## Ru(C2H5)Cp(CO)2 adsorbed on Ru(0001) precovered with 5.0 C2H5 per nm², 1.59 nm² cell
RPBE//rev-vdW-DF2 results
remark: the same calculation in rev-vdW-DF2 missed its lab check on clean surfaces; the layer rearranges into a higher form than its reference, and a lower one may exist; the search may have missed a lower arrangement of the layer
adsorption energy (negative if bound): 2.69 eV

## a-SiO<sub>2</sub> with an OH site density of 4.1 sites/nm², reaction O-[C3H9Si]* + Ru(EtCp)2 → O-Ru(EtCp)* + [C3H9Si]EtCp (Ru(EtCp)2 = bis(ethylcyclopentadienyl)ruthenium) at a full inhibitor layer of (diethylamino)trimethylsilane (bound by SiMe3(NEt2) + H* → SiC3H9* + C4H11N; 2.8 per nm²), 1.45 nm² cell, gas at 10 Pa
transition-state theory on HSE06-D3(BJ)//r²SCAN+rVV10 results
remark: not checked against measurements; a structure isn't fully relaxed; from a constrained structure, not a true saddle; one patch of a glass that a learned potential made; the slab has a lower form; with estimated vibrations
Arrhenius activation energy of the reaction from the adsorbed state (250 °C): 2.96 eV
log10 of the rate constant of the reaction from the adsorbed state in s⁻¹ (250 °C): -17.5
log10 of the reaction probability per collision (250 °C): -30.6

## the gas-phase dissociative ionization e⁻ + PO(OH)2 → P(OH)2 + O⁺ + 2 e⁻
ωB97M-V//ωB97X-D3(BJ) results
remark: not checked against measurements
thermochemical threshold energy at 0 K: 19.12 eV

## the gas-phase dissociation Ge(SiH3)4 → Ge(SiH3)3 + SiH3
ωB97M-V//ωB97X-D3(BJ) results
remark: not checked against measurements
bond dissociation energy at 0 K: 2.98 eV

## a free-standing (0001) film of 8 cation layers cut from layered hexagonal (P63/mmc) GaN, indexed on a 3.3 × 3.3 × 4.7 Å cell, bare
r²SCAN+rVV10 results
remark: not checked against measurements
surface stress along the cell's 3.31 Å edge (positive if tensile): 2.11 N/m
surface stress perpendicular to the cell's 3.31 Å edge (positive if tensile): 2.11 N/m
magnitude of the shear surface stress along the cell's 3.31 Å edge: 0.02 N/m

## cubic (B1) Al<sub>0.67</sub>Sc<sub>0.33</sub>N with 8.33% cation-site Mg and 8.33% anion-site O substitution, stress-free, one quasi-random Al28Sc16Mg4N44O4 cell
r²SCAN+rVV10 results
remark: this method missed its lab check
energy relative to the wurtzite phase: 73.1 meV per formula unit

## Ca-doped polar orthorhombic (Pca2_1) Hf<sub>0.5</sub>Zr<sub>0.5</sub>O<sub>2</sub> with Ca on 3.12% of cation sites, compensating vacancies on 1.56% and uncompensated vacancies on 3.12% of the O sites, stress-free, one quasi-random Zr16Hf15CaO61 cell, single domain, axis 1 the long one and 3 along the polarization as counted from fluorite
r²SCAN+rVV10 results
remark: not checked against measurements
elastic constant C11: 377 GPa
elastic constant C22: 386 GPa
elastic constant C33: 380 GPa
elastic constant C23: 129 GPa
elastic constant C13: 118 GPa
elastic constant C12: 148 GPa

## otherwise H-covered Si(110), reaction Si2H6(g) → Si2H5* + H* (dissociative adsorption; Si2H5 goes to the Ge atom and H to the Si atom) at two bonded surface atoms (bare Si and bare Ge), 1.25 nm² cell
transition-state theory on r²SCAN+rVV10 results
remark: this method missed its lab check on barriers
log10 of the rate constant of crossing the barrier in s⁻¹ (from the adsorbed state, 800 °C): 10.5
log10 of the rate constant of crossing the barrier in s⁻¹ (from the adsorbed state, 1000 °C): 10.8

## gaseous IrBr(CO)⁺, doublet, cation of: bromo(carbonyl)iridium
ωB97X-D3(BJ) results
harmonic wavenumber (mode 1 of 6 in ascending order): 95 cm-1
harmonic wavenumber (mode 2 of 6 in ascending order): 323 cm-1
harmonic wavenumber (mode 3 of 6 in ascending order): 431 cm-1
harmonic wavenumber (mode 4 of 6 in ascending order): 472 cm-1
harmonic wavenumber (mode 5 of 6 in ascending order): 538 cm-1
harmonic wavenumber (mode 6 of 6 in ascending order): 2267 cm-1

## amorphous 2:1:3 indium-gallium-zinc oxide, O atom (neighbours Ga at 1.84 Å (which has 3 O), Zn at 2.00 Å (4 O), In at 2.40 Å (5 O), In at 2.46 Å (6 O); 2.54 Å from the defect) at an O vacancy (charge +1; the missing O was bonded to 1 Ga and 3 Zn; nearest metals Ga at 1.8 Å, Zn at 1.9 Å, Zn at 2.4 Å, Zn at 2.4 Å and Zn at 3.3 Å)
r2SCAN meta-GGA results
remark: a learned potential made the glass; it may ionize in a larger cell; this form is never the stable one in HSE06
net s spin on the atom (in its PAW sphere): 0.004 electrons
net p spin on the atom (in its PAW sphere): 0.050 electrons

## O vacancy near the SiO<sub>2</sub>/strained-Si<sub>0.5</sub>Ge<sub>0.5</sub>(001) interface, strain set by Si, 0.7 Å into the amorphous SiO2 from interface 2, at a site bonded to 2 Si
r2SCAN meta-GGA results
remark: one site in one model; includes a wider rearrangement of the stack; the carrier is trapped on other atoms nearby; not converged with the cell's size; the same calculation in HSE06 missed its lab check
effective correlation energy U (charge -1): -1.21 eV

## regular Zn-O bond near the a-HfO<sub>2</sub>/a-InGaZn<sub>4</sub>O<sub>7</sub> interface, 0.2 Å into the amorphous HfO2 from interface 1, total charge 0, reaction: among the atoms of Zn-O + H2O, a step that breaks O-Hf and O-H and forms Ga-O, Zn-O, Zn-O, O-Hf and O-H
r2SCAN meta-GGA results
remark: one path at one site in one model; the products have a lower arrangement; not checked against measurements
reaction energy (final less initial state): 0.53 eV

## rearranged bare (010)-oriented beta-Ga<sub>2</sub>O<sub>3</sub> surface that has adsorbed 10.2 × 10¹⁴ HCl molecules/cm², reaction HCl(g) → HCl(surface, split or whole), 1.37 nm² cell
rev-vdW-DF2//r²SCAN+rVV10 results
remark: not checked against measurements; a rebuilt layer, which a real surface needn't reach
mean reaction energy (from zero up to this coverage): -1.36 eV
mean reaction energy (from 7.3 per nm² up to this coverage): -0.51 eV

## Pca2_1 HfO<sub>2</sub> (001) slab in vacuum (6 cation layers), polar axis c, 1×2 cell, with 1 × (OH⁻ added on the positive face and H⁺ added on the negative face) per 52 Å² cell
one-shot HSE06 on r²SCAN+rVV10 orbitals and geometries results
remark: not checked against measurements; includes the effect of the field from its faces' net charge
excess energy per surface area (mean of both faces, relative to the crystal and free H2O at 0 K): 1.493 J/m²
energy relative to the bulk monoclinic (P21/c) phase and free H2O at 0 K: 478.7 meV per cation

## fluorine-covered silicon (001) 2×1 surface, reaction H2(g) + F* → H* + HF(g) (exchange with a surface group; the two bonds swap partners) at a surface Si atom, 2.36 nm² cell
r²SCAN+rVV10 results
length of the new H-Si bond in the product: 1.49 Å

## antipolar Pbca phase of ZrO<sub>2</sub> with 6.25% Ge substitution on the cation sublattice, clamped to the polar phase's (111) plane at +3% biaxial strain, in its own lowest orientation, one quasi-random Zr30Ge2O64 cell
DFT (PBEsol) results
remark: not checked against measurements
shortest edge of the pseudocubic cell: 5.086 Å
middle edge of the pseudocubic cell: 5.176 Å
longest edge of the pseudocubic cell: 5.257 Å

## AlCu (C2/m), randomly placed Al atoms on Cu sites, 3.0 per 100 lattice sites, or 6% of the Cu sites, atoms at rest, averaged over directions
r²SCAN + Kubo-Greenwood on PBEsol geometries results
remark: not checked against measurements; the extrapolation to zero broadening is over 20% unsure
residual resistivity: 9.0 μΩ cm
residual resistivity per defect concentration: 3.0 μΩ cm per % of sites

## the gas-phase silylation Co(acac)2 + SiH4 → Co(SiH3)(acac) + Hacac, Hacac: acetylacetone (enol), acac: acetylacetonate
ωB97X-D3(BJ) results
Co-Si distance (new bond in the first product): 2.39 Å
Co-Si Mayer bond order (new bond in the first product): 0.97
Hirshfeld charge on the Co in the first product: 0.36 e
H-O distance (new bond in the second product): 1.01 Å
H-O Mayer bond order (new bond in the second product): 0.86

## HfO<sub>2</sub>:Sr (Pca2₁, 6.25% cation-site substitution, 3.12% of O sites vacant for charge balance), stress-free, one quasi-random Hf30Sr2O62 cell, uniform polarization reversal with the polar and spacer layers swapping roles
r²SCAN+rVV10 results
mean travel of the anions relative to the cations: 0.486 Å
effective charge of an anion over its travel: -1.95 e

## a-InGaZnO<sub>4</sub> with an OH site density of 6.9 sites/nm², reaction HfCl4 → HfCl4* (between the inhibitors) at a full inhibitor layer of (dimethylamino)trimethylsilane (bound by SiMe3(NMe2) + H* → SiC3H9* + C2H7N; 3.4 per nm²), less one molecule per cell,, 1.16 nm² cell
r²SCAN+rVV10 results
remark: not checked against measurements; one patch of a glass that a learned potential made; the slab has a lower form; the top may be a constrained point on the way into the layer
transition-state energy (relative to the separated reactants): -0.26 eV
activation barrier (from the adsorbed state): 0.25 eV

## SiH2Cl adsorbed on Si-terminated CoSi2(111) precovered with 4.0 (Cp) per nm², 1.49 nm² cell
rev-vdW-DF2 results
remark: this method missed its lab check on clean surfaces; the surface itself rearranges
formation energy (against SiH4(g), HCl(g) and H2(g)): -1.30 eV

## a free-standing (001) film of 6 cation layers cut from monoclinic (P21/c) Hf0.5Zr0.5O2, Hf and Zr in alternate planes, 1×2 cell, bare
one-shot HSE06 on r²SCAN+rVV10 orbitals and geometries results
remark: not checked against measurements; the k-mesh can miss a band edge
ionisation energy (mean of both faces): 8.68 eV
electron affinity (mean of both faces): 3.05 eV
calculated band gap (counting any surface states): 5.63 eV

## single Na atom on freestanding monolayer 1H-WSe<sub>2</sub> with an O_Se substitutional defect in the upper face, where it lands from above, in a periodic sheet of 81 atoms
HSE06+rVV10 on r²SCAN+rVV10 geometries results
remark: the spin state depends on the k-mesh
highest filled level relative to the vacuum (on the atom's side): -3.35 eV
lowest empty level relative to the vacuum (on the atom's side): -3.09 eV

## an O vacancy near the interface of amorphous La2O3 on amorphous SiO2, 1.8 Å into the amorphous La2O3 from interface 1, total charge 0, reaction: the O vacancy + H2 → 2 H on its cations
HSE06 + transition-state theory with a kT/h prefactor results
remark: one path at one site in one model; the products have a lower arrangement; a lower spin state wasn't relaxed; not checked against measurements
log10 of the zero-point-corrected reverse rate per second (at 125 °C): -22.5
log10 of the zero-point-corrected reverse rate per second (at 400 °C): -7.8

## Al(N(CH<sub>3</sub>)<sub>2</sub>)(CH<sub>3</sub>)<sub>2</sub> bound to the Al termination of γ-TiAl(110)
rev-vdW-DF2 results
remark: this method missed its lab check on binding energies; some starts fell apart, so it may be short-lived
harmonic free energy of adsorption at 10 Pa (200 °C): -0.21 eV
harmonic free energy of adsorption at 10 Pa (300 °C): 0.10 eV
harmonic free energy of adsorption at 10 Pa (400 °C): 0.41 eV

## adsorbed CH<sub>2</sub>CCHC on the Si-terminated (011) facet of PtSi (axes chosen so that b < a < c)
rev-vdW-DF2 results
net Bader charge on the adsorbate: -1.42 e
work function change on adsorption (one adsorbate per 1.58 nm²): -0.38 eV
highest harmonic wavenumber of the adsorbate: 3110 cm-1

## complex of H with a Si dangling bond (back-bond atoms: Ge, O, Si) near the interface of HfO<sub>2</sub>/SiO<sub>2</sub> on Si<sub>0.5</sub>Ge<sub>0.5</sub>(001) held at the in-plane lattice constant of Si, 0.6 Å into the Si0.5Ge0.5 from interface 1, the upper (001) face of Si0.5Ge0.5 against SiO2
HISS results
remark: one site in one model; a lower structure may be missing; the same calculation in HSE06 missed its lab check
binding energy (positive if bound) relative to a free H atom (charge 0 before and after): 3.60 eV
binding energy (positive if bound) relative to a free H atom (Fermi level at the VBM of Si0.5Ge0.5): 3.55 eV
binding energy (positive if bound) relative to a free H atom (Fermi level at mid-gap of Si0.5Ge0.5): 3.60 eV
binding energy (positive if bound) relative to a free H atom (Fermi level at the CBM of Si0.5Ge0.5): 3.60 eV

## HF<sub>2</sub>⁻-mediated Si–N bond breaking in the Si(NHSiH<sub>3</sub>)(NH<sub>2</sub>)<sub>2</sub>-NHSiH<sub>3</sub> cluster model of silicon nitride in water, 3 further explicit waters, etchant at 1 mol/L, associative path
LC-ωPBE-D3(BJ)/SMD//B3LYP-D4 results
remark: this method missed its lab check
Gibbs energy of the reactant complex relative to the separated reactants (25 °C): 18.8 kJ/mol
Gibbs energy of the first transition state relative to the separated reactants (Si-F forms, 25 °C): 32.4 kJ/mol
Gibbs energy of the first intermediate relative to the separated reactants (adduct, 25 °C): -21.2 kJ/mol
Gibbs energy of the second transition state relative to the separated reactants (2 H transfers, 25 °C): 38.4 kJ/mol
Gibbs energy of the second intermediate relative to the separated reactants (adduct, 25 °C): 36.7 kJ/mol
Gibbs energy of the third intermediate relative to the separated reactants (adduct, 25 °C): 42.5 kJ/mol

## TaC/o-HfO<sub>2</sub>/TaC stack in short circuit ((001)-oriented Pca2_1 film, C-terminated (111) electrodes), 8 cation planes thick, rock-salt TaC strained to fit the film, single domain, polarization counted from cubic fluorite
RPBE on r²SCAN+rVV10 geometries results
remark: the same calculation in r2SCAN+rVV10 missed its lab check; an electrode reconstructed; an interface reacted; includes any change in the interface's bonding
change in the electron barrier on polarization switching (pointing away from the electrode minus toward it): -0.43 eV

## 4H-SiC (P63mc), Si on C's site next to interstitial O, 4H polytype, charge +2, C1 symmetry, local vibrational mode: the 3rd highest of 5, in a phonon gap
HSE06 at r²SCAN's lattice results
remark: its lab check passed, but had no case like this
harmonic wavenumber: 709 cm-1

## amorphous 1:1:2 indium-gallium-zinc oxide, O atom (bonded to 1 In and 3 Zn; 2.40 Å from the defect) at interstitial H (charge -1; as a hydroxyl; nearest metals Zn at 2.3 Å, Zn at 2.5 Å, Zn at 2.6 Å, In at 2.9 Å and Zn at 2.9 Å)
r2SCAN meta-GGA results
remark: not checked against measurements; a learned potential made the glass; it may ionize in a larger cell; metals trap two of the electrons, and in HSE06 such forms are almost never as stable as charge +1; includes a lasting rearrangement of the glass; without the cell's charged background, about 0.2 eV higher per unit of positive charge; with the core hole its sign may differ
initial-state O 1s binding-energy shift (relative to its element's mean in the defect-free film): -0.02 eV
initial-state O 1s binding-energy shift (relative to the same atom without the defect): -0.07 eV

## gas-phase dissociation Si(GeH3)(OMe)3 → Si(OMe)3 + GeH3
ωB97M-V//ωB97X-D3(BJ) results
remark: not checked against measurements
bond dissociation energy at 0 K: 3.33 eV